Simulation summary

SnGe3 (P63mc, #186), under biaxial strain of -1% in the (0001) plane
functional: DFT-PBEsol
min. optical phonon freq. at Γ (imag. as negative): 37.29 cm-1

Nb6InSi (Pm-3, #200)
functional: MACE-MPA-0 (machine-learned potential)
min. optical phonon freq. at Γ (imag. as negative): 77.30 cm-1

half-Heusler LiZnAs (F-43m)
functional: PBEsol+D3
min. optical phonon freq. at Γ (imag. as negative): 197.6 cm-1

Y3Sc2AlN6 (P3m1, #156)
functional: PET-OMat-S (machine-learned potential)
min. optical phonon freq. at Γ (imag. as negative): 74.60 cm-1

α-NiS, under biaxial strain of +2% in the (0001) plane
functional: RPBE
min. optical phonon freq. at Γ (imag. as negative): 58.57 cm-1

α-quartz SiO2, +3% biaxial (0001) strain at constant perpendicular cell length
functional: DFT-PBE
min. optical phonon freq. at Γ (imag. as negative): 33.49 cm-1
ε∞ (isotropic average): 2.353
orientationally averaged refractive index in the long-wavelength limit: 1.534
birefringence (ne − no): -0.001
measured: unstrained SiO2 (quartz, P3121): refractive index 1.544 (optical frequencies), size of the birefringence 0.00903 (single crystal, at 656 nm); unstrained SiO2 (α-quartz, P3121): electronic permittivity 2.4

CaSe2 (I4/mmm, #139), under uniaxial strain of +3% in the [001] direction
functional: PBEsol+D3
min. optical phonon freq. at Γ (imag. as negative): 25.32 cm-1

HfMoTi2O8 (Cmmm, #65)
functional: SevenNet-l3i5 (machine-learned potential)
min. optical phonon freq. at Γ (imag. as negative): -184.0 cm-1